Relaxed structures from a DFT study of the reaction O-H* + SiH2I2 → O-SiH2I* + HI (first ligand exchange) on amorphous InGaZnO4 with 6.9 OH per nm²

They can include metastable forms, forms that only their symmetry keeps from distorting, and reference structures, such as a clean host or a free molecule. Many lattices were held, and may come from another functional. Learned potentials proposed many of the starting structures, and made any amorphous part.

A slab (12 Ga, 16 H, 2 I, 12 In, 55 O, 1 Si and 12 Zn atoms), relaxed in r2SCAN+rVV10 with the first 49 atoms held:
110
Lattice="10.829 0 0 0.3179 10.7511 0 0 0 27.5" pbc="T T F"
H 6.159 1.301 6.038
H 9.985 6.903 6
O 6.706 1.677 6.732
H 1.831 8.44 6.737
O 10.09 6.826 6.95
O 8.868 9.608 7.05
H 6.772 5.285 7.134
O 2.513 8.651 7.381
H 3.297 10.146 7.561
Zn 3.717 7.121 7.902
Zn 6.086 3.032 8.03
O 6.423 4.947 7.963
O 2.601 5.678 8.016
In 7.698 0.346 8.124
Zn 0.766 6.134 8.088
Ga 9.493 8.29 8.071
O 3.888 10.652 8.162
O 5.386 7.717 8.442
O 4.489 2.702 9.114
O 0.259 7.92 9.051
O 1.716 3.176 9.243
Zn 1.709 9.127 9.236
Ga 4.83 9.322 9.173
O 7.258 2.042 9.269
In 2.622 1.39 9.402
H 9.552 5.044 9.396
O 10.501 5.272 9.447
O 6.345 10.305 9.376
O 8.415 7.617 9.45
In 3.377 4.463 9.578
In 6.727 6.307 9.645
O 9.246 10.389 9.787
O 0.994 0.127 9.881
O 3.435 8.629 10.243
In 5.629 1.426 10.6
O 8.09 4.944 10.619
O 4.987 5.459 10.582
Ga 10.218 0.599 10.681
O 9.913 2.411 10.734
Zn 8.079 2.971 10.749
In 10.23 7.105 10.838
In 7.68 9.351 10.783
In 0.573 3.853 10.89
O 3.678 0.929 11.12
O 2.184 5.177 11.183
Zn 4.381 7.154 11.381
O 6.287 7.765 11.385
O 6.467 2.804 11.964
Zn 2.419 8.977 11.968
O 0.556 8.514 11.889
O 6.588 0.073 11.976
O 1.545 2.367 12.122
O 10.399 5.535 12.217
Zn 5.656 4.562 12.311
Ga 8.673 4.975 12.444
O 9.958 0.35 12.533
O 8.756 8.306 12.49
Ga 2.904 1.194 12.876
O 3.319 7.318 12.915
Ga 7.088 7.529 13.068
Ga 10.273 9.343 13.113
O 8.904 3.306 13.238
O 7.169 5.703 13.227
In 2.32 5.415 13.284
O 3.053 10.103 13.327
In 10.756 2.191 13.457
In 6.579 1.273 13.602
O 4.253 4.57 13.682
O 4.478 1.634 13.871
O 6.025 8.447 14.234
Zn 4.107 8.625 14.171
O 1.628 1.336 14.456
O 0.962 4.07 14.536
Ga 4.729 3.207 14.808
O 1.36 6.587 14.829
O 10.785 9.598 14.87
O 7.509 0.003 15.009
O 6.616 2.933 15.05
Ga 8.416 3.397 15.057
H 1.834 7.338 15.248
Zn 1.875 10.301 15.195
O 9.765 2.147 15.489
O 9.109 5.002 15.611
Ga 6.979 9.233 15.608
O 2.884 8.697 15.736
Zn 9.25 0.337 15.779
Ga 0.233 5.372 15.761
O 8.276 8 15.979
In 1.474 2.539 16.124
O 3.619 2.994 16.308
Zn 10.271 8.489 16.392
H 3.272 6.292 16.616
H 3.37 8.829 16.56
Ga 8.588 6.364 16.785
O 5.66 9.658 16.815
O 1.421 0.647 17.029
H 3.796 3.673 16.977
O 10.431 6.708 17.005
O 0.985 4.282 17.196
I 4.779 6.08 17.205
O 10.069 10.16 17.431
H 0.63 0.381 17.528
H 0.538 4.351 18.046
H 5.951 1.097 18.07
O 7.532 5.757 18.113
H 9.418 10.093 18.144
Si 5.723 10.477 18.189
H 7.43 6.435 18.794
H 4.427 10.445 18.894
I 7.339 9.334 19.734

A slab (12 Ga, 16 H, 2 I, 12 In, 55 O, 1 Si and 12 Zn atoms), relaxed in r2SCAN+rVV10 with the first 49 atoms held:
110
Lattice="10.829 0 0 0.3179 10.7511 0 0 0 27.5" pbc="T T F"
H 6.159 1.301 6.038
H 9.985 6.903 6
O 6.706 1.677 6.732
H 1.831 8.44 6.737
O 10.09 6.826 6.95
O 8.868 9.608 7.05
H 6.772 5.285 7.134
O 2.513 8.651 7.381
H 3.297 10.146 7.561
Zn 3.717 7.121 7.902
Zn 6.086 3.032 8.03
O 6.423 4.947 7.963
O 2.601 5.678 8.016
In 7.698 0.346 8.124
Zn 0.766 6.134 8.088
Ga 9.493 8.29 8.071
O 3.888 10.652 8.162
O 5.386 7.717 8.442
O 4.489 2.702 9.114
O 0.259 7.92 9.051
O 1.716 3.176 9.243
Zn 1.709 9.127 9.236
Ga 4.83 9.322 9.173
O 7.258 2.042 9.269
In 2.622 1.39 9.402
H 9.552 5.044 9.396
O 10.501 5.272 9.447
O 6.345 10.305 9.376
O 8.415 7.617 9.45
In 3.377 4.463 9.578
In 6.727 6.307 9.645
O 9.246 10.389 9.787
O 0.994 0.127 9.881
O 3.435 8.629 10.243
In 5.629 1.426 10.6
O 8.09 4.944 10.619
O 4.987 5.459 10.582
Ga 10.218 0.599 10.681
O 9.913 2.411 10.734
Zn 8.079 2.971 10.749
In 10.23 7.105 10.838
In 7.68 9.351 10.783
In 0.573 3.853 10.89
O 3.678 0.929 11.12
O 2.184 5.177 11.183
Zn 4.381 7.154 11.381
O 6.287 7.765 11.385
O 6.467 2.804 11.964
Zn 2.419 8.977 11.968
O 0.567 8.501 11.898
O 6.565 0.06 11.98
O 1.546 2.347 12.093
O 10.399 5.538 12.219
Zn 5.663 4.567 12.295
O 9.987 0.344 12.538
Ga 8.68 4.96 12.458
O 8.775 8.311 12.486
Ga 2.919 1.218 12.876
O 3.321 7.322 12.921
Ga 7.119 7.524 13.06
Ga 10.295 9.343 13.127
O 8.887 3.263 13.199
O 7.163 5.703 13.208
In 2.317 5.406 13.295
O 3.03 10.101 13.359
In 10.773 2.205 13.459
In 6.62 1.294 13.585
O 4.262 4.569 13.659
O 4.497 1.623 13.885
Zn 4.196 8.665 14.015
O 6.072 8.466 14.229
O 1.679 1.379 14.447
O 0.976 4.066 14.478
Ga 4.757 3.22 14.796
O 7.613 0.016 14.941
O 1.403 6.611 14.906
O 10.857 9.572 14.883
O 6.633 2.929 15.03
Ga 8.426 3.4 15.04
Zn 1.876 10.33 15.164
O 9.126 5.057 15.375
O 9.784 2.163 15.468
H 2.087 6.748 15.592
Ga 7.042 9.294 15.571
Ga 0.186 5.337 15.723
Zn 9.318 0.356 15.807
O 3.453 9.08 15.915
O 8.278 8.025 15.952
In 1.568 2.58 16.12
O 3.673 3.149 16.32
H 4.263 9.527 16.339
Zn 10.271 8.449 16.406
H 3.322 8.268 16.489
Ga 8.503 6.318 16.653
H 3.742 3.993 16.822
O 5.733 9.902 16.751
O 1.479 0.64 16.958
O 10.335 6.653 16.97
O 0.709 4.155 17.186
O 10.114 10.134 17.421
H 0.745 0.39 17.541
O 7.286 5.438 17.611
I 3.596 6.307 17.692
H 1.24 4.643 17.835
H 6.468 5.924 17.782
H 6.452 1.223 17.886
H 9.478 10.083 18.15
Si 5.977 10.748 18.122
H 4.364 0.26 18.776
I 7.327 9.358 19.657

A slab (12 Ga, 16 H, 2 I, 12 In, 55 O, 1 Si and 12 Zn atoms), relaxed in r2SCAN+rVV10 with the first 49 atoms held:
110
Lattice="10.829 0 0 0.3179 10.7511 0 0 0 27.5" pbc="T T F"
H 6.159 1.301 6.038
H 9.985 6.903 6
O 6.706 1.677 6.732
H 1.831 8.44 6.737
O 10.09 6.826 6.95
O 8.868 9.608 7.05
H 6.772 5.285 7.134
O 2.513 8.651 7.381
H 3.297 10.146 7.561
Zn 3.717 7.121 7.902
Zn 6.086 3.032 8.03
O 6.423 4.947 7.963
O 2.601 5.678 8.016
In 7.698 0.346 8.124
Zn 0.766 6.134 8.088
Ga 9.493 8.29 8.071
O 3.888 10.652 8.162
O 5.386 7.717 8.442
O 4.489 2.702 9.114
O 0.259 7.92 9.051
O 1.716 3.176 9.243
Zn 1.709 9.127 9.236
Ga 4.83 9.322 9.173
O 7.258 2.042 9.269
In 2.622 1.39 9.402
H 9.552 5.044 9.396
O 10.501 5.272 9.447
O 6.345 10.305 9.376
O 8.415 7.617 9.45
In 3.377 4.463 9.578
In 6.727 6.307 9.645
O 9.246 10.389 9.787
O 0.994 0.127 9.881
O 3.435 8.629 10.243
In 5.629 1.426 10.6
O 8.09 4.944 10.619
O 4.987 5.459 10.582
Ga 10.218 0.599 10.681
O 9.913 2.411 10.734
Zn 8.079 2.971 10.749
In 10.23 7.105 10.838
In 7.68 9.351 10.783
In 0.573 3.853 10.89
O 3.678 0.929 11.12
O 2.184 5.177 11.183
Zn 4.381 7.154 11.381
O 6.287 7.765 11.385
O 6.467 2.804 11.964
Zn 2.419 8.977 11.968
O 0.555 8.506 11.905
O 6.618 0.087 11.991
O 1.529 2.339 12.113
O 10.4 5.496 12.183
Zn 5.674 4.567 12.29
O 9.961 0.342 12.541
Ga 8.691 4.942 12.531
O 8.752 8.305 12.51
Ga 2.889 1.189 12.875
O 3.349 7.33 12.922
Ga 7.078 7.53 13.05
Ga 10.271 9.339 13.124
O 7.139 5.71 13.22
O 8.823 3.21 13.265
In 2.362 5.421 13.256
O 3.022 10.103 13.345
In 10.722 2.217 13.446
In 6.637 1.331 13.592
O 4.281 4.577 13.678
O 4.471 1.599 13.888
O 6.037 8.534 14.188
Zn 4.097 8.636 14.175
O 1.575 1.335 14.46
O 1.082 4.07 14.473
O 1.312 6.689 14.676
Ga 4.718 3.188 14.786
O 9.3 5.209 14.939
O 10.688 9.603 14.914
O 6.6 2.96 15.031
O 7.459 0.063 15.116
H 1.838 7.381 15.139
Ga 8.41 3.514 15.173
Zn 1.787 10.316 15.191
O 9.776 2.239 15.563
Ga 0.297 5.417 15.592
Ga 6.986 9.248 15.587
O 2.803 8.727 15.699
Zn 9.251 0.415 15.807
In 1.455 2.568 16.11
O 8.164 7.961 16.112
O 3.608 3.078 16.308
Ga 8.587 6.206 16.363
Zn 10.178 8.465 16.444
I 4.974 6.317 16.607
H 3.056 8.634 16.623
H 3.692 3.845 16.893
O 10.331 6.629 16.913
O 1.409 0.671 17.032
O 7.965 4.551 16.982
O 5.75 9.402 17.023
H 5.1 10.115 16.957
O 0.969 4.353 17.096
H 7.062 4.481 17.317
O 9.991 10.147 17.451
H 0.652 0.43 17.588
H 0.52 4.499 17.935
H 9.359 10.136 18.176
Si 5.294 8.084 18.404
H 4.115 8.952 18.624
H 6.692 8.226 18.844
I 4.658 6.534 20.38

A slab (12 Ga, 16 H, 2 I, 12 In, 55 O, 1 Si and 12 Zn atoms), relaxed in r2SCAN+rVV10 with the first 49 atoms held:
110
Lattice="10.829 0 0 0.3179 10.7511 0 0 0 27.5" pbc="T T F"
H 6.159 1.301 6.038
H 9.985 6.903 6
O 6.706 1.677 6.732
H 1.831 8.44 6.737
O 10.09 6.826 6.95
O 8.868 9.608 7.05
H 6.772 5.285 7.134
O 2.513 8.651 7.381
H 3.297 10.146 7.561
Zn 3.717 7.121 7.902
Zn 6.086 3.032 8.03
O 6.423 4.947 7.963
O 2.601 5.678 8.016
In 7.698 0.346 8.124
Zn 0.766 6.134 8.088
Ga 9.493 8.29 8.071
O 3.888 10.652 8.162
O 5.386 7.717 8.442
O 4.489 2.702 9.114
O 0.259 7.92 9.051
O 1.716 3.176 9.243
Zn 1.709 9.127 9.236
Ga 4.83 9.322 9.173
O 7.258 2.042 9.269
In 2.622 1.39 9.402
H 9.552 5.044 9.396
O 10.501 5.272 9.447
O 6.345 10.305 9.376
O 8.415 7.617 9.45
In 3.377 4.463 9.578
In 6.727 6.307 9.645
O 9.246 10.389 9.787
O 0.994 0.127 9.881
O 3.435 8.629 10.243
In 5.629 1.426 10.6
O 8.09 4.944 10.619
O 4.987 5.459 10.582
Ga 10.218 0.599 10.681
O 9.913 2.411 10.734
Zn 8.079 2.971 10.749
In 10.23 7.105 10.838
In 7.68 9.351 10.783
In 0.573 3.853 10.89
O 3.678 0.929 11.12
O 2.184 5.177 11.183
Zn 4.381 7.154 11.381
O 6.287 7.765 11.385
O 6.467 2.804 11.964
Zn 2.419 8.977 11.968
O 0.556 8.501 11.908
O 6.609 0.083 11.986
O 1.527 2.339 12.108
O 10.404 5.498 12.183
Zn 5.678 4.569 12.297
O 9.955 0.338 12.538
Ga 8.694 4.946 12.53
O 8.757 8.301 12.501
Ga 2.884 1.193 12.868
O 3.349 7.338 12.921
Ga 7.081 7.535 13.054
Ga 10.271 9.336 13.124
O 7.143 5.71 13.22
O 8.824 3.209 13.257
In 2.368 5.432 13.26
O 3.016 10.114 13.327
In 10.719 2.209 13.436
In 6.637 1.32 13.592
O 4.294 4.598 13.706
O 4.469 1.605 13.868
O 6.031 8.493 14.204
Zn 4.105 8.675 14.16
O 1.562 1.323 14.455
O 1.08 4.076 14.467
Ga 4.712 3.177 14.783
O 1.384 6.68 14.755
O 9.306 5.209 14.926
O 10.705 9.592 14.912
O 6.597 2.952 15.035
O 7.472 0.036 15.082
Ga 8.41 3.512 15.159
Zn 1.815 10.296 15.195
H 1.912 7.342 15.253
O 9.772 2.237 15.558
Ga 0.299 5.416 15.598
Ga 6.907 9.273 15.631
O 2.891 8.755 15.74
Zn 9.246 0.404 15.779
In 1.422 2.552 16.101
O 8.122 7.967 16.119
O 3.587 3.041 16.296
Ga 8.572 6.218 16.329
Zn 10.148 8.468 16.432
H 3.418 8.941 16.529
I 4.885 6.228 16.644
H 3.672 3.798 16.893
O 10.31 6.628 16.903
O 5.605 9.523 16.91
O 1.382 0.668 17.04
O 7.938 4.566 16.963
O 0.946 4.335 17.108
H 5.473 10.451 17.133
H 7.011 4.485 17.22
O 9.971 10.152 17.446
H 0.608 0.419 17.568
H 0.426 4.443 17.911
H 9.316 10.144 18.15
Si 5.272 7.464 18.747
H 6.667 7.925 18.792
H 4.21 8.462 18.939
I 5.045 5.843 20.587

A slab (12 Ga, 16 H, 2 I, 12 In, 55 O, 1 Si and 12 Zn atoms), relaxed in r2SCAN+rVV10 with the first 49 atoms held:
110
Lattice="10.829 0 0 0.3179 10.7511 0 0 0 27.5" pbc="T T F"
H 6.159 1.301 6.038
H 9.985 6.903 6
O 6.706 1.677 6.732
H 1.831 8.44 6.737
O 10.09 6.826 6.95
O 8.868 9.608 7.05
H 6.772 5.285 7.134
O 2.513 8.651 7.381
H 3.297 10.146 7.561
Zn 3.717 7.121 7.902
Zn 6.086 3.032 8.03
O 6.423 4.947 7.963
O 2.601 5.678 8.016
In 7.698 0.346 8.124
Zn 0.766 6.134 8.088
Ga 9.493 8.29 8.071
O 3.888 10.652 8.162
O 5.386 7.717 8.442
O 4.489 2.702 9.114
O 0.259 7.92 9.051
O 1.716 3.176 9.243
Zn 1.709 9.127 9.236
Ga 4.83 9.322 9.173
O 7.258 2.042 9.269
In 2.622 1.39 9.402
H 9.552 5.044 9.396
O 10.501 5.272 9.447
O 6.345 10.305 9.376
O 8.415 7.617 9.45
In 3.377 4.463 9.578
In 6.727 6.307 9.645
O 9.246 10.389 9.787
O 0.994 0.127 9.881
O 3.435 8.629 10.243
In 5.629 1.426 10.6
O 8.09 4.944 10.619
O 4.987 5.459 10.582
Ga 10.218 0.599 10.681
O 9.913 2.411 10.734
Zn 8.079 2.971 10.749
In 10.23 7.105 10.838
In 7.68 9.351 10.783
In 0.573 3.853 10.89
O 3.678 0.929 11.12
O 2.184 5.177 11.183
Zn 4.381 7.154 11.381
O 6.287 7.765 11.385
O 6.467 2.804 11.964
Zn 2.419 8.977 11.968
O 0.557 8.52 11.878
O 6.585 0.07 11.996
O 1.533 2.35 12.111
O 10.399 5.537 12.212
Zn 5.66 4.564 12.296
Ga 8.674 4.975 12.445
O 9.94 0.352 12.529
O 8.757 8.31 12.489
Ga 2.889 1.191 12.873
O 3.316 7.323 12.906
Ga 7.094 7.52 13.061
Ga 10.28 9.344 13.104
O 8.893 3.308 13.237
O 7.163 5.699 13.215
In 2.3 5.426 13.277
O 3.069 10.099 13.328
In 10.742 2.193 13.454
In 6.545 1.262 13.628
O 4.257 4.609 13.667
O 4.449 1.646 13.899
Zn 4.123 8.607 14.162
O 6.047 8.425 14.253
O 1.613 1.324 14.451
O 0.944 4.064 14.5
Ga 4.71 3.243 14.789
O 1.299 6.604 14.772
O 10.77 9.628 14.861
O 6.595 2.947 15.045
O 7.403 0.016 15.141
Ga 8.402 3.412 15.058
H 1.841 7.286 15.232
Zn 1.889 10.287 15.202
O 9.728 2.136 15.474
O 9.063 5.045 15.57
Ga 7.034 9.148 15.641
Ga 0.207 5.362 15.732
O 2.886 8.663 15.698
Zn 9.222 0.332 15.78
O 8.361 7.94 16
In 1.466 2.531 16.112
O 3.576 3.201 16.285
Zn 10.313 8.457 16.342
H 3.323 8.674 16.559
H 3.56 4.029 16.795
Ga 8.608 6.306 16.903
O 1.458 0.63 17.015
O 10.478 6.704 16.994
O 5.808 8.943 17.034
O 0.855 4.209 17.173
H 6.227 7.519 17.385
O 10.088 10.141 17.413
H 0.67 0.366 17.519
O 6.567 6.547 17.511
H 5.817 9.609 17.728
H 0.236 4.186 17.923
H 5.717 4.195 18.097
H 9.495 10.108 18.169
I 3.311 6.267 18.261
Si 5.676 5.594 18.545
I 8.771 4.674 19.039
H 5.95 5.83 19.969

A slab (12 Ga, 16 H, 2 I, 12 In, 55 O, 1 Si and 12 Zn atoms), relaxed in r2SCAN+rVV10 with the first 49 atoms held:
110
Lattice="10.829 0 0 0.3179 10.7511 0 0 0 27.5" pbc="T T F"
H 6.159 1.301 6.038
H 9.985 6.903 6
O 6.706 1.677 6.732
H 1.831 8.44 6.737
O 10.09 6.826 6.95
O 8.868 9.608 7.05
H 6.772 5.285 7.134
O 2.513 8.651 7.381
H 3.297 10.146 7.561
Zn 3.717 7.121 7.902
Zn 6.086 3.032 8.03
O 6.423 4.947 7.963
O 2.601 5.678 8.016
In 7.698 0.346 8.124
Zn 0.766 6.134 8.088
Ga 9.493 8.29 8.071
O 3.888 10.652 8.162
O 5.386 7.717 8.442
O 4.489 2.702 9.114
O 0.259 7.92 9.051
O 1.716 3.176 9.243
Zn 1.709 9.127 9.236
Ga 4.83 9.322 9.173
O 7.258 2.042 9.269
In 2.622 1.39 9.402
H 9.552 5.044 9.396
O 10.501 5.272 9.447
O 6.345 10.305 9.376
O 8.415 7.617 9.45
In 3.377 4.463 9.578
In 6.727 6.307 9.645
O 9.246 10.389 9.787
O 0.994 0.127 9.881
O 3.435 8.629 10.243
In 5.629 1.426 10.6
O 8.09 4.944 10.619
O 4.987 5.459 10.582
Ga 10.218 0.599 10.681
O 9.913 2.411 10.734
Zn 8.079 2.971 10.749
In 10.23 7.105 10.838
In 7.68 9.351 10.783
In 0.573 3.853 10.89
O 3.678 0.929 11.12
O 2.184 5.177 11.183
Zn 4.381 7.154 11.381
O 6.287 7.765 11.385
O 6.467 2.804 11.964
Zn 2.419 8.977 11.968
O 0.549 8.527 11.881
O 6.554 0.05 12
O 1.53 2.349 12.112
O 10.4 5.54 12.211
Zn 5.666 4.563 12.297
Ga 8.676 4.98 12.439
O 9.931 0.349 12.527
O 8.744 8.308 12.504
Ga 2.886 1.191 12.872
O 3.327 7.333 12.906
Ga 7.081 7.521 13.069
Ga 10.269 9.344 13.111
O 8.895 3.316 13.225
O 7.167 5.695 13.216
In 2.327 5.427 13.27
O 3.087 10.102 13.314
In 10.734 2.186 13.451
In 6.53 1.245 13.631
O 4.281 4.629 13.688
O 4.438 1.658 13.899
Zn 4.124 8.625 14.174
O 1.598 1.312 14.448
O 6.032 8.245 14.382
O 0.962 4.054 14.494
O 1.303 6.602 14.721
Ga 4.715 3.246 14.799
O 10.734 9.622 14.872
O 6.593 2.922 15.046
Ga 8.388 3.416 15.04
O 7.712 10.697 15.084
H 1.819 7.294 15.193
Zn 1.863 10.287 15.209
O 9.701 2.13 15.456
O 9.063 5.043 15.564
Ga 0.209 5.365 15.685
O 2.859 8.681 15.686
Zn 9.175 0.331 15.76
Ga 6.91 9.178 15.759
In 1.461 2.531 16.108
H 5.953 6.523 16.057
O 3.572 3.199 16.292
O 8.231 8.016 16.304
Zn 10.253 8.515 16.407
H 3.364 8.781 16.506
H 3.548 4.031 16.797
O 6.27 5.941 16.769
Ga 8.632 6.308 16.889
O 10.498 6.729 16.899
O 5.492 9.353 16.896
O 1.439 0.642 17.021
O 0.761 4.188 17.156
H 5.426 10.21 17.327
O 10.058 10.204 17.434
H 0.648 0.394 17.529
H 0.154 4.182 17.911
I 3.097 6.327 18.052
H 9.425 10.139 18.156
Si 5.514 5.991 18.264
H 5.618 4.641 18.827
H 6.023 7.087 19.098
I 8.659 5.17 19.197

A slab (12 Ga, 16 H, 2 I, 12 In, 55 O, 1 Si and 12 Zn atoms), relaxed in r2SCAN+rVV10 with the first 49 atoms held:
110
Lattice="10.829 0 0 0.3179 10.7511 0 0 0 27.5" pbc="T T F"
H 6.159 1.301 6.038
H 9.985 6.903 6
O 6.706 1.677 6.732
H 1.832 8.44 6.737
O 10.09 6.826 6.95
O 8.868 9.608 7.05
H 6.772 5.285 7.134
O 2.513 8.651 7.381
H 3.297 10.146 7.561
Zn 3.717 7.121 7.902
Zn 6.086 3.032 8.03
O 6.423 4.947 7.963
O 2.601 5.678 8.016
In 7.698 0.346 8.124
Zn 0.766 6.134 8.088
Ga 9.493 8.29 8.071
O 3.888 10.652 8.162
O 5.386 7.717 8.442
O 4.489 2.702 9.114
O 0.259 7.92 9.051
O 1.716 3.176 9.243
Zn 1.709 9.127 9.236
Ga 4.83 9.322 9.173
O 7.258 2.042 9.269
In 2.622 1.39 9.402
H 9.552 5.044 9.396
O 10.501 5.272 9.447
O 8.415 7.617 9.45
O 6.345 10.305 9.376
In 3.377 4.463 9.578
In 6.727 6.307 9.645
O 9.246 10.39 9.787
O 0.994 0.127 9.881
O 3.435 8.628 10.243
In 5.629 1.426 10.6
O 8.09 4.944 10.619
O 4.987 5.459 10.582
Ga 10.218 0.599 10.681
O 9.913 2.411 10.734
Zn 8.079 2.971 10.749
In 10.23 7.105 10.838
In 7.68 9.351 10.783
In 0.573 3.853 10.89
O 3.678 0.929 11.12
O 2.184 5.177 11.183
Zn 4.381 7.154 11.381
O 6.286 7.765 11.385
O 6.467 2.804 11.964
Zn 2.419 8.978 11.968
O 0.566 8.508 11.882
O 6.581 0.067 11.98
O 1.539 2.363 12.124
O 10.401 5.54 12.223
Zn 5.66 4.571 12.302
Ga 8.673 4.977 12.442
O 8.768 8.321 12.439
O 9.952 0.355 12.529
Ga 2.896 1.191 12.871
O 3.296 7.311 12.907
Ga 7.121 7.549 13.099
Ga 10.277 9.345 13.086
O 8.909 3.304 13.221
O 7.175 5.714 13.237
In 2.292 5.42 13.29
O 3.046 10.098 13.338
In 10.763 2.182 13.473
In 6.548 1.266 13.595
O 4.244 4.589 13.664
O 4.462 1.633 13.865
O 5.997 8.488 14.229
Zn 4.088 8.598 14.16
O 1.649 1.343 14.467
O 0.953 4.049 14.551
Ga 4.712 3.223 14.78
O 10.823 9.639 14.83
O 1.342 6.564 14.881
O 6.591 2.936 15.012
Ga 8.395 3.333 15.029
O 7.449 0.057 15.08
Zn 1.911 10.301 15.197
H 1.895 7.258 15.312
O 8.409 7.899 15.355
O 9.742 2.107 15.461
O 9.102 4.908 15.633
Ga 7.086 9.191 15.55
O 2.887 8.658 15.74
Zn 9.248 0.32 15.792
Ga 0.235 5.309 15.813
In 1.561 2.551 16.136
Zn 10.38 8.423 16.228
O 3.621 3.182 16.283
Ga 8.552 6.441 16.453
H 3.308 8.662 16.608
O 1.448 0.636 17.006
O 10.335 6.7 16.97
H 4.088 2.882 17.108
H 6.691 4.271 17.149
O 6.369 8.921 17.224
O 0.773 4.151 17.268
O 9.962 9.997 17.364
H 0.729 0.407 17.61
O 7.127 6.524 17.672
H 6.736 7.471 17.68
H 6.184 9.695 17.768
H 1.335 4.545 17.948
H 9.329 9.928 18.085
Si 6.264 5.076 18.307
I 4.017 6.117 18.279
I 5.295 2.448 19.07
H 6.892 5.053 19.632

A slab (12 Ga, 16 H, 2 I, 12 In, 55 O, 1 Si and 12 Zn atoms), relaxed in r2SCAN+rVV10 with the first 49 atoms held:
110
Lattice="10.829 0 0 0.3179 10.7511 0 0 0 27.5" pbc="T T F"
H 6.159 1.301 6.038
H 9.985 6.903 6
O 6.706 1.677 6.732
H 1.831 8.44 6.737
O 10.09 6.826 6.95
O 8.868 9.608 7.05
H 6.772 5.285 7.134
O 2.513 8.651 7.381
H 3.297 10.146 7.561
Zn 3.717 7.121 7.902
Zn 6.086 3.032 8.03
O 6.423 4.947 7.963
O 2.601 5.678 8.016
In 7.698 0.346 8.124
Zn 0.766 6.134 8.088
Ga 9.493 8.29 8.071
O 3.888 10.652 8.162
O 5.386 7.717 8.442
O 4.489 2.702 9.114
O 0.259 7.92 9.051
O 1.716 3.176 9.243
Zn 1.709 9.127 9.236
Ga 4.83 9.322 9.173
O 7.258 2.042 9.269
In 2.622 1.39 9.402
H 9.552 5.044 9.396
O 10.501 5.272 9.447
O 6.345 10.305 9.376
O 8.415 7.617 9.45
In 3.377 4.463 9.578
In 6.727 6.307 9.645
O 9.246 10.389 9.787
O 0.994 0.127 9.881
O 3.435 8.629 10.243
In 5.629 1.426 10.6
O 8.09 4.944 10.619
O 4.987 5.459 10.582
Ga 10.218 0.599 10.681
O 9.913 2.411 10.734
Zn 8.079 2.971 10.749
In 10.23 7.105 10.838
In 7.68 9.351 10.783
In 0.573 3.853 10.89
O 3.678 0.929 11.12
O 2.184 5.177 11.183
Zn 4.381 7.154 11.381
O 6.287 7.765 11.385
O 6.467 2.804 11.964
Zn 2.419 8.977 11.968
O 0.554 8.51 11.897
O 6.573 0.065 11.982
O 1.539 2.358 12.12
O 10.406 5.538 12.217
Zn 5.674 4.572 12.294
Ga 8.68 4.978 12.446
O 9.955 0.342 12.532
O 8.755 8.31 12.498
Ga 2.889 1.185 12.873
O 3.313 7.325 12.905
Ga 7.083 7.543 13.07
Ga 10.278 9.339 13.129
O 8.904 3.295 13.211
O 7.18 5.714 13.23
In 2.317 5.433 13.278
O 3.056 10.1 13.327
In 10.752 2.173 13.457
In 6.553 1.259 13.611
O 4.272 4.619 13.667
O 4.451 1.642 13.89
Zn 4.102 8.618 14.176
O 6.024 8.408 14.27
O 1.62 1.317 14.46
O 0.985 4.067 14.522
Ga 4.72 3.237 14.767
O 1.396 6.595 14.858
O 10.766 9.592 14.893
O 6.6 2.962 15.006
Ga 8.413 3.386 15.028
O 7.771 10.747 15.042
Zn 1.884 10.277 15.222
H 1.915 7.293 15.32
O 9.748 2.138 15.47
O 9.142 5.03 15.469
Ga 0.273 5.367 15.749
Ga 6.873 9.268 15.691
Zn 9.193 0.343 15.819
O 2.921 8.684 15.762
In 1.493 2.536 16.117
O 8.212 8.068 16.13
O 3.613 3.209 16.289
Zn 10.272 8.517 16.456
H 3.514 8.886 16.506
Ga 8.597 6.37 16.607
H 3.612 4.027 16.801
O 5.491 9.456 16.857
O 1.465 0.661 17.034
O 10.392 6.694 16.986
H 7.917 3.406 17.156
O 0.96 4.266 17.199
H 5.591 10.24 17.414
O 10.128 10.193 17.449
H 0.668 0.407 17.531
O 7.367 5.569 17.807
H 0.434 4.278 18.011
H 9.492 10.276 18.173
H 6.872 6.199 18.348
Si 7.407 3.791 18.48
I 7.04 1.161 18.925
H 6.05 4.025 19.005
I 9.271 4.18 20.053
